DFT results

intact O₂ molecule in the interstitial space of amorphous In–Ga–Zn oxide (In/Ga/Zn = 2/3/1), void-adjacent site where it sits as triplet O₂ in charge state 0, neither O bonded to a metal by DFT-r2SCAN (remark: a learned potential made the glass; not checked against measurements, and a related check on crystals missed; one site in one model) -> effective correlation energy U -0.89 eV
an O vacancy near the interface of amorphous SiO2 on amorphous InGaZnO4, 5.6 Å into the amorphous SiO2 from interface 1, at a site bonded to 2 Si by HISS (remark: one site in one model; not converged with the cell's size; the same calculation in HSE06 missed its lab check) -> effective correlation energy U (charge +1) 0.47 eV
O-site N in amorphous In-Ga mixed oxide ([In]:[Ga] = 2:1), on O site, pre-defect bond distances to Ga/In/In = 1.90/2.03/2.18 Å by DFT-HSE06 (remark: a learned potential made the glass; not checked against measurements, and a related check on crystals missed; a single hole may be bound too weakly; one site in one model) -> effective correlation energy U 0.10 eV
peroxide defect formed by hole self-trapping (charge state +2) in low-density a-InGaZnO₄ (4.75 g/cm³), avg. of sites at the VB top by HSE06 (relaxed in HSE06) (remark: a learned potential made the glass; not checked against measurements, and a related check on crystals missed) -> effective correlation energy U -0.53 eV
interstitial O in amorphous In-Ga-Zn oxide (In:Ga:Zn = 3:1:1), at a site where it rests at charge 0 as a peroxide ion, with O bonded to In at 2.16 Å, In at 2.26 Å, In at 2.42 Å, and O bonded to In at 2.23 Å, In at 2.30 Å, In at 2.35 Å by DFT-HSE06 (remark: a learned potential made the glass; not checked against measurements, and a related check on crystals missed; a single hole may be bound too weakly; one site in one model) -> effective correlation energy U -0.79 eV
amorphous indium zinc oxide (In:Zn = 5:1 in atomic ratio) with interstitial oxygen, peroxo species when q = 0, r(O–In) = 2.11, 2.17 Å and, for the partner atom, r(O′–In) = 2.12, 2.16 Å by HSE06 (relaxed in HSE06) (remark: a learned potential made the glass; not checked against measurements, and a related check on crystals missed; one site in one model; includes a lasting rearrangement of the glass; a lower form of another sort isn't counted) -> effective correlation energy U -1.67 eV
peroxide state of self-trapped holes (charge +2) in amorphous In-Zn oxide with cation ratio In:Zn = 1:3, on atoms near (within a few Å of) an O site of the highest valence state, which started with Zn bonds of 1.90, 1.92, 2.01 and 2.06 Å by HSE06 (relaxed in HSE06) (remark: a learned potential made the glass; not checked against measurements, and a related check on crystals missed; one site in one model) -> effective correlation energy U -0.93 eV
interstitial O₂ in amorphous In-Ga-O (In:Ga = 3:1), at a site beside a void where it rests at charge 0 as a triplet O2 molecule, with O bonded to In at 2.64 Å, and O bonded to In at 2.51 Å, In at 2.51 Å by DFT-r2SCAN (remark: a learned potential made the glass; not checked against measurements, and a related check on crystals missed; one site in one model; includes a lasting rearrangement of the glass) -> effective correlation energy U 0.72 eV
Si dangling bond back-bonded to two Si and one O near the interface of the Al₂O₃/SiO₂/Si(001) stack, 0.5 Å deep in Si, interface 4, bottom Si(001)/SiO₂ interface by HISS (remark: one site in one model; the same calculation in HSE06 failed its lab check) -> effective correlation energy U (charge 0) 1.12 eV
an N vacancy near the interface of Si3N4 on the polar faces of Al0.25Ga0.75N, 2.3 Å into the amorphous Si3N4 from interface 2, the N face, (000-1), of Al0.25Ga0.75N against Si3N4, at a site bonded to 3 Si by DFT-r2SCAN (remark: one site in one model; the defect moves or rebonds away from this site; not converged with the cell's size; the same calculation in HSE06 missed its lab check) -> effective correlation energy U (charge -2) -1.23 eV
interstitial O in amorphous Ga-Zn oxide (Ga:Zn = 5:1), at a site where it rests at charge 0 as a peroxide ion, with O bonded to Ga at 1.88 Å, Zn at 2.33 Å, and O bonded to Ga at 1.96 Å, Zn at 2.05 Å by DFT-r2SCAN (remark: a learned potential made the glass; not checked against measurements, and a related check on crystals missed; a single hole may be bound too weakly; one site in one model) -> effective correlation energy U -0.69 eV
intact O₂ molecule in the interstitial space of amorphous In–Ga–Zn oxide (In/Ga/Zn = 4/1/1), at a site next to a void, relaxing in charge state 0 to triplet O₂ with one O–Zn bond of 2.33 Å and the other O not bonded to any metal by DFT-HSE06 (remark: a learned potential made the glass; not checked against measurements, and a related check on crystals missed; one site in one model) -> effective correlation energy U -0.14 eV
a Si vacancy near the interface of Si3N4 on Si(001), 3.8 Å into the Si from interface 2, at a site bonded to 4 Si by DFT-HSE06 (remark: one site in one model; a nearby site is lower; a lower state of another sort isn't counted; includes a wider rearrangement of the stack; not converged with the cell's size; this method missed its lab check) -> effective correlation energy U (charge +1) 0.28 eV
N on O's site in amorphous Ga2O3, at an O site originally bonded to Ga at 1.83 Å, Ga at 1.91 Å, Ga at 1.92 Å by HSE06 (relaxed in HSE06) (remark: a learned potential made the glass; not checked against measurements, and a related check on crystals missed; one site in one model) -> effective correlation energy U 0.69 eV
O-vacancy defect near the interface of an amorphous Al₂O₃ film on amorphous SiO₂, distance to interface 2 = 1.4 Å, in a-SiO₂, nearest neighbors 1 × Al, 1 × Si by DFT-HSE06 (remark: one site in one model; not converged with the cell's size; this method missed its lab check) -> effective correlation energy U (charge +1) -1.31 eV
O-site N in amorphous In-Zn mixed oxide ([In]:[Zn] = 2:1), O site, originally CN = 4 with r(Zn–O) = 1.94, 2.03 Å and r(In–O) = 2.19, 2.20 Å by DFT-HSE06 (remark: a learned potential made the glass; not checked against measurements, and a related check on crystals missed; a single hole may be bound too weakly; one site in one model) -> effective correlation energy U -0.15 eV
interstitial H atom close to the interface between SiO₂ and 4H-SiC(11̄00), 2.0 Å into the 4H-SiC from interface 1, bonded to 1 C + 1 Si at charge +1, bonded to 1 C at charge -1 by DFT-HSE06 (remark: one site in one model; this method missed its lab check) -> effective correlation energy U (charge 0) -0.37 eV
an O vacancy near the interface of Al2O3 on Si(001), 1.4 Å into the amorphous Al2O3 from interface 1, the upper (001) face of Si against Al2O3, at a site bonded to 2 Al + 1 Si by HISS (remark: one site in one model; a nearby site is lower; a lower state of another sort isn't counted; a lower structure may be missing; the same calculation in HSE06 missed its lab check) -> effective correlation energy U (charge +1) 0.92 eV
N vacancy near the SiO₂/Si₃N₄ interface, distance to interface 1 = 4.6 Å, in a-Si₃N₄, Si coordination number 3 by HISS (remark: one site in one model; the same calculation in HSE06 missed its lab check) -> effective correlation energy U (charge -1) 0.85 eV
intact O₂ molecule in the interstitial space of amorphous In–Ga–Zn oxide (In/Ga/Zn = 3/2/1), mean over near-void sites by HSE06 (relaxed in HSE06) (remark: a learned potential made the glass; not checked against measurements, and a related check on crystals missed) -> effective correlation energy U 0.27 eV
SiO₂ on (001) silicon, Si dangling bond (backed by three Si, a model of the Pb1 centre) near the interface, 0.7 Å deep in Si, measured from interface 2 by DFT-HSE06 (remark: one site in one model; this method failed its lab check) -> effective correlation energy U (charge 0) 1.09 eV
O-vacancy defect near the interface of an amorphous HfO₂ film on amorphous InGa₃Zn₂O₈, distance to interface 1 = 1.4 Å, in a-InGa₃Zn₂O₈, nearest neighbors 2 × Ga, 1 × Hf by DFT-HSE06 (remark: one site in one model; includes a wider rearrangement of the stack; not converged with the cell's size; a lower structure may be missing; this method missed its lab check) -> effective correlation energy U (charge +1) -2.12 eV
single oxygen vacancy near the interface between (100)-oriented orthorhombic Hf₀.₅Zr₀.₅O₂ and the amorphous SiO₂ beneath it, 3.0 Å into orthorhombic Hf₀.₅Zr₀.₅O₂ from interface 1, site bonded to 2 Hf + 2 Zr by HISS (remark: one site in one model; the same calculation in HSE06 missed its lab check) -> effective correlation energy U (charge 0) 0.96 eV, effective correlation energy U (charge -1) 0.27 eV
amorphous indium zinc oxide (In:Zn = 1:5 in atomic ratio) with interstitial oxygen, at a site where it rests at charge 0 as a peroxide ion, with O bonded to In at 2.19 Å, Zn at 2.32 Å, and O bonded to Zn at 1.99 Å, Zn at 2.02 Å, In at 2.34 Å by HISS (remark: a learned potential made the glass; not checked against measurements, and a related check on crystals missed; a single hole may be bound too weakly; one site in one model; includes a lasting rearrangement of the glass) -> effective correlation energy U -0.05 eV
amorphous indium zinc oxide (In:Zn = 1:1 in atomic ratio) with interstitial oxygen, at a site where it rests at charge 0 as a peroxide ion, with O bonded to Zn at 1.94 Å, In at 2.22 Å, Zn at 2.38 Å, and O bonded to Zn at 1.95 Å, In at 2.28 Å, Zn at 2.47 Å by HSE06 (relaxed in HSE06) (remark: a learned potential made the glass; not checked against measurements, and a related check on crystals missed; one site in one model) -> effective correlation energy U -0.63 eV
a Ga vacancy near the interface of Al2O3 on GaN(0001), 3.4 Å into the GaN from interface 1, the Ga face, (0001), of GaN against Al2O3, at a site bonded to 4 N by DFT-HSE06 (remark: one site in one model; the defect moves or rebonds away from this site; includes a wider rearrangement of the stack; this method missed its lab check) -> effective correlation energy U (charge 0) 0.17 eV
N on O's site in amorphous In2O3, at an O site originally bonded to In at 2.06 Å, In at 2.13 Å, In at 2.21 Å, In at 2.44 Å by DD-PBE0 (remark: a learned potential made the glass; not checked against measurements, and a related check on crystals missed; a single hole may be bound too weakly; one site in one model) -> effective correlation energy U -0.63 eV
intact O₂ molecule in the interstitial space of amorphous In–Ga–Zn oxide (In/Ga/Zn = 2/1/2), void-adjacent site where it sits as triplet O₂ in charge state 0, one O not bonded to any metal, the other bonded to Zn at 2.44 Å by DFT-HSE06 (remark: a learned potential made the glass; not checked against measurements, and a related check on crystals missed; one site in one model; includes a lasting rearrangement of the glass) -> effective correlation energy U 0.54 eV
interstitial-type H defect near the boundary of non-crystalline ZrO₂ on non-crystalline SiO₂, 0.8 Å from interface 1 in a-SiO₂, bonded to 1 O for q = +1 and to 1 Zr for q = -1 by TASK (remark: one site in one model; includes a wider rearrangement of the stack; the H stays a proton, with its electrons on the stack's own atoms; not converged with the cell's size; its depth differs with its charge; the same calculation in HSE06 missed its lab check) -> effective correlation energy U (charge 0) -2.60 eV
peroxide state of self-trapped holes (charge +2) in amorphous In-Ga oxide with cation ratio In:Ga = 1:2, on atoms up to a few Å from a valence-band-edge O atom initially bound to Ga at 1.87 Å and to In at 2.02 and 2.05 Å by DFT-r2SCAN (remark: a learned potential made the glass; not checked against measurements, and a related check on crystals missed; a single hole may be bound too weakly; one site in one model) -> effective correlation energy U -0.64 eV
N on O's site in amorphous In-Ga-Zn oxide (In:Ga:Zn = 5:1:6), at an O site originally bonded to Zn at 2.02 Å, Zn at 2.03 Å, In at 2.17 Å, In at 2.19 Å by DFT-HSE06 (remark: a learned potential made the glass; not checked against measurements, and a related check on crystals missed; a single hole may be bound too weakly; one site in one model) -> effective correlation energy U 0.02 eV
interstitial O near the interface of amorphous HfO2 on amorphous In3GaZn2O8, 2.8 Å into the amorphous HfO2 from interface 1, bonded to 3 Hf + 1 O at charge +2, bonded to 3 Hf at charge -2 by HISS (remark: one site in one model; the defect moves or rebonds away from this site; a charge may be bound only by the small cell; the same calculation in HSE06 missed its lab check) -> effective correlation energy U (charge +1) -0.35 eV